Computed values

We ran optB88-vdW//r2SCAN+rVV10 on MoO2Cl2 adsorbed on a full inhibitor layer of methanesulfonic acid (bound by MeSO3H → CH3SO3* + ½ H2; 5.6 per nm²) on clean TiN (100) facet (1.78 nm² supercell) (remark: not checked against measurements; its electronic state is in doubt) and found that its adsorption energy for molecular (undissociated) adsorption, negative if favourable is -0.51 eV.
We ran ωB97M-V//r2SCAN+rVV10 on the reaction O-H* + Ru(tmm)(CO)3 → O-Ru(CO)3(tmm·H)* (Ru(tmm)(CO)3 = tricarbonyl(trimethylenemethane)ruthenium) at a full inhibitor layer of octylphosphonic acid (bound by OctPO3H2 + OH* → PC8H18O3* + H2O; 4.1 per nm²), less one molecule per cell, on amorphous SiO2 with 4.1 OH/nm² (1.45 nm² supercell) (remark: not checked against measurements; an unconfirmed saddle; one patch of a glass that a learned potential made; the reference layer relaxed to a lower form; the slab has a lower form) and found that its apparent barrier (transition state vs. separated reactants) is 1.40 eV, its activation barrier from the adsorbed state is 2.02 eV and its ΔETS = ETS(with inhibitor) − ETS(without inhibitor), best site on each surface is 1.27 eV.